{"compound": "Se38Ge35Te27 glass", "method": "r2SCAN with HSE06's shift", "remark": "a learned potential made the glass; this method failed a lab check: Tauc gap, between like materials", "theoretical optical band gap (Tauc) [eV]": 0.894}
{"compound": "amorphous Zr73Y27 oxide", "method": "r2SCAN with HSE06's shift", "remark": "a learned potential made the glass", "theoretical optical band gap (Tauc) [eV]": 5.06, "refractive index at 633 nm": 2.133}
{"compound": "Si0.88B0.12O0.93N0.67 glass", "method": "r2SCAN+rVV10", "remark": "a learned potential made the glass", "mass density [g/cc]": 2.496, "E-modulus [GPa]": 119, "mean cationic coordination number ⟨CN⟩": 3.85, "average bond distance [Å]": 1.655, "formation energy per atom (E_form) [eV atom⁻¹]": -2.01}
{"compound": "amorphous Ge25As14Te33Se28", "method": "r²SCAN", "remark": "a learned potential made the glass", "total dielectric constant (electronic + ionic)": 15.8}
{"compound": "amorphous Si24Se76", "method": "r2SCAN with HSE06's shift", "remark": "a learned potential made the glass", "refractive index at 1550 nm": 2.206}
{"compound": "amorphous Al80La20 oxynitride with 32% N", "method": "r2SCAN with HSE06's shift", "remark": "a learned potential made the glass", "refractive index at 633 nm": 1.918}
{"compound": "ZrO2-HfO2-TiO2 glass (molar ratio 52:28:20)", "method": "r2SCAN with HSE06's shift", "remark": "a learned potential made the glass", "theoretical optical band gap (Tauc) [eV]": 4.27, "refractive index at 633 nm": 2.207}
{"compound": "TiO2-La2O3 glass (molar ratio 83.7:16.3)", "method": "r2SCAN+rVV10", "remark": "a learned potential made the glass", "mass density [g/cc]": 4.795, "E-modulus [GPa]": 109, "mean cationic coordination number ⟨CN⟩": 6.28, "average bond distance [Å]": 2.151, "formation energy per atom (E_form) [eV atom⁻¹]": -3.49}